Calculations on Br16 Cd3 Zn5 (No. 5) with DFT-r2SCAN yield a total magnetic moment per atom of 0.00 μB per atom.
With r²SCAN with the gap of HSE06, with independent particles, we obtain for Ni1 P4 Si3 (No. 8) an imaginary part of the film's refractive index at 365 nm of 2.61 and a film n at 365 nm of 3.16.
Calculations on Al2 Ba1 Sb4 (No. 12) with r²SCAN+rVV10 yield a bulk modulus of 24 GPa.
With DFT-r2SCAN, we obtain for Al2 Be2 O7 Sr2 (No. 166) an ε$_∞$ of 2.55.
With r²SCAN, for the best-conducting or the mean polarisation, we obtain for Au1 Ga1 Mg1 (No. 62) a lowest plasmon energy for the most conductive or the average polarisation of 12.59 eV.
Calculations on Be2 H1 P1 (No. 166) with r²SCAN+rVV10 yield a bulk modulus of 83 GPa.
With DFT-PBEsol, we obtain for As1 Sb1 Sn2 (No. 166) an E$_{form}$ of -0.04 eV per atom.
Calculations on In11 N12 Y1(010) surface (No. 26) with r²SCAN+rVV10 yield an ionization energy of 4.91 eV.
With DFT-r2SCAN, we obtain for Al1 Na1 S3 Zn1 (No. 9) a theoretical density of 2.67 g/cm3, an energy relative to competing phases of 29 meV per atom and a cohesive energy of 3.75 eV per atom.
With Boltzmann transport with scattering in proportion to the density of states (r²SCAN's bands fitted to HSE06's, with spin-orbit coupling), we obtain for Cu3 Ga1 Hg1 Si1 Te8 Zn2 (No. 16) (temperature: 600, bands: hse06, doping: 19) a thermoelectric power for 10¹⁹ electrons/cm³ at 600 K in the DOS scattering model of -133 μV/K and a Seebeck coefficient at 600 K and a hole concentration of 10¹⁹ cm⁻³ (scattering rate proportional to the DOS) of 280 μV/K.
With time-dependent r²SCAN, we obtain for B4 Re1 Ru1 (No. 187) a main EELS peak energy (TDDFT) of 27.4 eV.
With AMSET (on r²SCAN's bands), we obtain for Al32 O47 (No. 1) (wavelength: 193, thickness: 2000, diameter: 50, bias: 3, gap: HSE06, bands: semilocal) a μ$_n$ (photodiode) of 161.8 cm²/Vs and a μ$_h$ (photodiode) of 9.3 cm²/Vs.
Calculations on Ag2CdSiTe4 (I-4) with DFT-r2SCAN yield an atomic volume of 31.6 Å³ per atom.
Calculations on Dy2H4S (R-3m) with r²SCAN+rVV10 yield a theoretical density of 7.35 g/cm3.
Calculations on Al$_6$(C$_3$H$_8$N$_6$)F$_{20}$·2H$_2$O (No. 1) (gap: HSE06, wavelength: 200, thickness: 500) with r²SCAN+rVV10 with independent particles and HSE06's gap, at long wavelengths yield a static refractive index in the independent-particle approximation of 1.51 and a static birefringence Δn (IPA) of 0.155.
With r²SCAN, from the Fermi surface, we obtain for Ag2 Cu1 Ti6 (No. 139) an average plasma frequency of 2.92 eV.
With r²SCAN, for the best-conducting or the mean polarisation, we obtain for Ca2Nd2O3N (R-3m) an interband onset energy (interband ε₂ = 1, best-conducting or average polarisation) of 1.60 eV and a lowest plasmon energy for the most conductive or the average polarisation of 2.26 eV.
Calculations on B6 Hf1 Ti2 (No. 191) with r²SCAN+rVV10 yield a bulk modulus of 260 GPa.
Calculations on Fe3 O12 Sb2 Ta1 (No. 65) with r²SCAN+U yield an atomic volume of 11.1 Å³ per atom.
Calculations on Mg1 O6 Rh2 Ti1 (No. 7) with r²SCAN+U, quasi-harmonic to first order yield a r2SCAN+U mean linear CTE at 300 K of 5.9 10⁻⁶/K, a mean α$_L$ (r²SCAN+U, 300–1000 K) of 7.6 10⁻⁶/K, an average Grüneisen parameter at 300 K (r2SCAN+U) of 1.23 and a thermal pressure coefficient (∂P/∂T)_V at 300 K (r2SCAN+U) of 3.71 MPa/K.
Calculations on Mg2 N8 Si5 (No. 9) with DFT-r2SCAN yield an atomic volume of 11.2 Å³ per atom.
With DFT-r2SCAN, we obtain for Nb1 Ru2 Ti1(120) surface (No. 65) a work function Φ of 4.47 eV.
With DFT-r2SCAN, we obtain for CaVO2 (R-3m) (temperature: 300) (remark: without scattering by spins) a largest eigenvalue of κ$_{lat}$ (r2SCAN, phonon BTE, T = 300 K) of 31.76 W/m·K, a mean κ$_{lat}$ at 300 K with no phonon–isotope scattering (r2SCAN phonon BTE) of 31.16 W/m·K, a lattice thermal conductivity along the a axis at 300 K from the Boltzmann transport equation with r2SCAN of 31.76 W/m·K, a lattice thermal conductivity along the b axis at 300 K (BTE, r2SCAN) of 31.76 W/m·K and a lattice thermal conductivity along [001] at 300 K obtained by solving the BTE with r2SCAN force constants of 27.93 W/m·K.
With DFT-HSE06, we obtain for Ca4 Co1 Hf5 O28 Ta1 Ti5 (No. 1) a calculated band gap of 4.31 eV.